Simulation summary

Compound  Space group  System  Method  Remark  Result
methylated a-SiO$_{2}$ (SiOCH model) with 2.8 Si-CH$_{3}$ and 1.4 OH per nm²  -  GeCl4 adsorbed, 1.45 nm² cell  HSE06-D3(BJ)//r2SCAN+rVV10  not checked against measurements; one patch of a glass that a learned potential made; the slab may have a lower form  ΔE$_{ads}$ for the molecularly adsorbed state (negative = stable) -0.61 eV
CN on CoSi$_{2}$(110) with mixed Co/Si termination  -  1.21 nm² cell  rev-vdW-DF2  -  work function Φ at 6.6 nm⁻² 5.96 eV; mean atoms-in-molecules (Bader) net charge per adsorbate at 6.6 per square nanometre -1.02 e; work function Φ at 8.2 nm⁻² 6.61 eV; mean atoms-in-molecules (Bader) net charge per adsorbate at 8.2 per square nanometre -0.92 e; work function Φ at 9.9 nm⁻² 7.58 eV; mean atoms-in-molecules (Bader) net charge per adsorbate at 9.9 per square nanometre -0.82 e
amorphous phase of In-Ga-Zn-O with 1:4:1 cation stoichiometry  -  Ga atom (with a share of the trapped electrons; neighbours O at 1.85, 1.85 and 1.97 Å; nearest metal Ga at 2.51 Å; 1.62 Å from the defect) at an O vacancy (charge 0; the missing O was bonded to 3 Ga; nearest metals Ga at 1.4 Å, Ga at 1.6 Å, Ga at 2.1 Å, Ga at 2.8 Å and Ga at 3.4 Å)  HSE06 ΔSCF on r2SCAN geometries  not checked against measurements; a learned potential made the glass  E$_{B}$(Ga 2p) − ⟨E$_{B}$(Ga 2p, defect-free film)⟩ -0.99 eV
gaseous Ga(CF3)3⁺  -  doublet, cation of: tris(trifluoromethyl)gallium  ωB97X-D3(BJ)  -  shortest centre–ligand Ga–C bond distance 2.028 Å; longest Ga(center)–C(ligand) distance 2.471 Å; min ∠C-Ga-C 99 °; max. bond angle C-Ga-C 162 °
gallium arsenide  -  carbon–vacancy complex ($\mathrm{C_{As}}$–$\mathrm{V_{As}}$), charge +2, atom: C with 4 Ga at 1.98 to 2.09 Å, part of the defect  HSE06 ΔSCF on r2SCAN geometries  such values missed their lab check; one k-point can split like atoms by about 0.3 eV  C 1s core-level shift with respect to C_As in the -1 charge state 0.78 eV
amorphous silicon nitride with excess silicon and 13 at.% incorporated H (SiN:H, simulated as Si$_{52}$N$_{56}$H$_{16}$)  -  reaction Si-Si + HF → Si-F + H-Si of one molecule with one Si-Si bond, lowest found in a search over such bonds  r2SCAN on r2SCAN+rVV10 geometries  barely checked against measurements; the glass is a bond-switching model; probably about 0.2 eV too low, to judge by coupled cluster on molecules  barrier height ΔE‡ relative to the infinitely separated molecule and glass 0.36 eV
wurtzite GaN  P63mc  interstitial Sn, in the lowest form on its migration path  DFT (PBEsol)  a rival form or path lies close; not checked against measurements  lowest eigenvalue of the elastic dipole tensor in charge state +2, with the Fermi level at the VBM (positive for lattice expansion) 29.5 eV; intermediate principal component of the defect elastic dipole in charge state +2, Fermi energy at the valence-band maximum, positive for a defect that expands the host 31.3 eV; P$_{1}$ in the +2 charge state for E$_{F}$ = E$_{v}$ (elastic dipole principal values ordered P$_{1}$ ≥ P$_{2}$ ≥ P$_{3}$, positive for dilatation of the crystal) 36.2 eV
clean Cu$_{2}$O(111) surface  -  ordered monolayer of the thiol C12H26S (R-SH → RS* + H*, R = dodecyl, H* on a surface anion), 4.84 molecules per nm², 3 per cell  rev-vdW-DF2  not checked against measurements; a non-stoichiometric surface may be more stable; the molecules pull a cation off the surface, and may etch it  average reaction energy per adsorbate (uncoated surface and gas as reference, negative = favourable) -2.55 eV; reaction energy per unit area relative to the uncoated surface and gas-phase molecules (negative = favorable) -12.4 eV/nm²